DFT results

We ran r2SCAN meta-GGA on an O atom (bonded to 2 Ga and 1 Zn; 3.07 Å from the defect) (the lower in coupling of 2 such) at an O vacancy holding one H (charge +1; as H on metal; the missing O was bonded to 2 Ga and 1 Zn; nearest metals Ga at 1.7 Å, Zn at 2.1 Å, Ga at 2.4 Å, Zn at 3.5 Å and Zn at 3.6 Å) in amorphous multicomponent oxide with In, Ga and Zn cations in a mole ratio of 1:1:2 (remark: such values missed their lab check; a learned potential made the glass) and found that its nuclear quadrupole coupling constant C_Q of ¹⁷O is 5.01 MHz and its quadrupole asymmetry parameter η is 0.61. We ran r2SCAN meta-GGA on an In atom (bonded to 5 O and 1 H; to 5 O without the defect; 2.13 Å from the defect) at an O vacancy holding one H (charge -1; as H on metal; the missing O was bonded to 3 In and 1 Ga; nearest metals In at 1.8 Å, Ga at 1.9 Å, In at 2.4 Å, In at 2.8 Å and In at 3.4 Å) in amorphous multicomponent oxide with In, Ga and Zn cations in a mole ratio of 10:1:1 (remark: not checked against measurements; a learned potential made the glass; it may ionize in a larger cell; metals trap two of the electrons, and in HSE06 such forms are almost never as stable as charge +1; without the cell's charged background, about 0.2 eV higher per unit of positive charge; with the core hole its sign may differ) and found that its initial-state In 1s core-level binding energy shift relative to the In average in the defect-free film is 0.37 eV and its defect-induced initial-state shift in the In 1s binding energy of the same atom is -0.03 eV.